Computed values

Compound  Symmetry  Case  Functional  Remark  Result
HoRu2Si2  I4/mmm  -  DFT (r2SCAN)  4f moments left out  net spin moment 0.00 Bohr magnetons per atom
Sc2Cu17  R-3m  -  DFT (r2SCAN)  -  bulk modulus B_0 141 GPa
CaV4O10  Pmm2  -  r2SCAN+U  -  bulk modulus B_0 61 GPa
Zn2SiTe4  I-4  temperature: 300  Boltzmann equation in r2SCAN  -  mean phonon thermal conductivity at 300 K calculated with the r2SCAN functional 5.32 W/m-K; worst-direction phonon thermal conductivity k_ph at 300 K (Boltzmann transport, r2SCAN) 4.15 W/m-K; ratio of maximum to minimum directional lattice thermal conductivity at 300 K from the Boltzmann transport equation with the r2SCAN functional 1.42; mean phonon Γ/ω at 300 K (r2SCAN BTE) 0.84 %; ratio of coherence conductivity κ_c to total lattice thermal conductivity κ_L at 300 K (BTE with the r2SCAN functional) 0.84 %